DFT results

r2SCAN meta-GGA predicts that the (010) surface of Sr2InNbO6 [P21/c] (11.5 Å film) has a calculated minimum direct band gap of 3.082 eV.
DFT-LDA gives a dimanganese boride(100) slab [I4/mcm] (7.5 Å thick) (remark: doubtful: it includes the strain energy of another functional's geometry) a surface energy per unit area of 4.32 J/m2.
DFT (PBEsol) gives CoIrRu₁₆ [C2/m] a volume of 13.2 Å³/atom.
DFT (PBEsol) predicts that Zr₅Ti₃N₈ [P2/m] has a density of states within about 0.4 eV of the Fermi energy of 0.368 states/eV per atom.
r2SCAN meta-GGA gives a neutral Ga_Al center (site 1 of 4) in Ga₃Al₄As₆Sb [Imm2] (vs. pure elements, 28 atoms/cell) a defect formation energy of 0.36 eV.
DFT (PBEsol) predicts that the (100) surface of CsHO [Pnma] (8.8 Å film) has a surface energy per unit area of 0.23 J/m2.
HSE03 predicts that an AgIn₈(101) slab [I4/mmm] (8.2 Å thick) (remark: doubtful) has a density of states within about 0.2 eV of the Fermi energy of 0.281 states/eV per atom.
r2SCAN+SOC gives the (101) surface of Mg3Au2Zn [P4/mmm] (9.4 Å film) a density of states within about 0.2 eV of the Fermi energy of 0.376 states/eV per atom.
HSE06 hybrid DFT predicts that a NbNiGe(001) slab [I4/mmm] (6.4 Å thick) (remark: doubtful) has an electron work function of 3.86 eV.
HSE06 hybrid DFT predicts that a Mg₄PtPdGe₂(112̄0) slab [P6̄m2] (6.6 Å thick) has a density of states within about 0.2 eV of the Fermi energy of 0.375 states/eV per atom.
OFR2 predicts that a Na₂ZrTeO₆(112̄0) slab [R3̄] (5.5 Å thick) has an ionization potential of 5.78 eV.
HSE06 hybrid DFT gives a neutral V_Zr center in ZrCuAl [P31m] (cell size N_atoms = 27) a density of states within about 0.4 eV of the Fermi energy of 0.430 states/eV per atom.
DFT (PBEsol) predicts that the (110) surface of WRu2Zn [P4/mmm] (6.5 Å film) has an electron work function of 4.95 eV.
rSCAN predicts that Hf₂Ti₃CN₄ [I4mm] has a density of states within about 0.4 eV of the Fermi energy of 0.360 states/eV per atom.
MS-PBEl predicts that Ta2Mo3S5Se5 [P1] has a density of states within about 0.4 eV of the Fermi energy of 0.378 states/eV per atom.
PET-MAD-S 1.6 (machine-learned potential) gives a TaRu₂In(110) slab [P4/mmm] (6.7 Å thick) a surface energy per unit area of 2.33 J/m2.
vdW-DF2 gives the (010) surface of NbCo6Al5 [Cmmm] (6.1 Å film) an electron work function of 4.72 eV.
DFT (PBEsol) gives Cd5STe3Se [Cm] a volume of 24.7 Å³/atom.
PET-MAD-S 1.6 (machine-learned potential) predicts that Hg substituting for Zn (site 5 of 5) in CdZn5Se4Te2 [Cm] (1 in 15) has a substitutional energy of 1.16 eV.
r2SCAN meta-GGA predicts that Sr3MgHf2Zr2Sb8 [C2/m] has a density ρ of 6.379 g/cm³, an average nearest-neighbor distance of 3.006 Å, a unit-cell parameter a of 14.72 Å, a b of 8.497 Å, a cell length c of 8.956 Å and a lattice parameter β (conventional cell) of 123.2 °.
DFT (PBEsol) gives a neutral Co_Ag center in NbCo₄Ag [F4̄3m] (vs. pure elements, 24 atoms/cell) a defect formation energy of -0.26 eV.
r2SCAN meta-GGA gives a neutral Al-on-Fe antisite in FeAlF6 [P-31c] (48-atom cell, from the pure elements) a defect formation energy of -4.87 eV.
r2SCAN meta-GGA gives NbW₃ [Fm3̄m] a density of states within about 0.4 eV of the Fermi energy of 0.392 states/eV per atom.
BLYP predicts that La₂CuZn₄Al₃ [P4̄m2] has a density of states within about 0.4 eV of the Fermi energy of 0.500 states/eV per atom.
DFT-LDA predicts that Ca₃Al₂P₄ [C2/c] has a calculated width of the largest electronic gap close to E_F of 1.134 eV and a calculated HOMO-LUMO energy gap ΔE_HL of 1.134 eV.
DFT (PBEsol) predicts that Mn₂FeNi₂ [C2/m] has a volume of 10.6 Å³/atom.
HSE06 hybrid DFT gives the (11-20) surface of LaHfAu2Ga2 [P-6m2] (4.4 Å film) an electron work function of 4.09 eV.
r2SCAN meta-GGA predicts that a Pb_Al center (8-fold site) in RhCo₂NiAl₄ [R3̄m] (Pb doping level: 25%) has a unit-cell parameter a of 4.127 Å, a cell length c of 22.57 Å, an average distance from the dopant site to its 8 nearest neighbors of 2.758 Å and a change in average atomic volume of 14.60 %.
rev-vdW-DF2 predicts that a Hf₂Sn(001) slab [I4/mmm] (9.6 Å thick) has a density of states within about 0.2 eV of the Fermi energy of 1.477 states/eV per atom.
rVV10 gives a Pb_Sb center (site 2 of 3) in Ge₂BiSb₃Te₈ [Cm] (1/9 substitution) a substitutional energy of -0.33 eV.
revTPSS predicts that Ta₅Al₆ [Cmmm] (remark: doubtful: it includes the strain energy of another functional's geometry) has a ΔE_f of -0.18 eV/atom.
MS-PBEl predicts that the (100) surface of AgSO4 [I-4] (8.8 Å film) (remark: doubtful: it includes the strain energy of another functional's geometry) has a surface energy per unit area of 0.09 J/m2.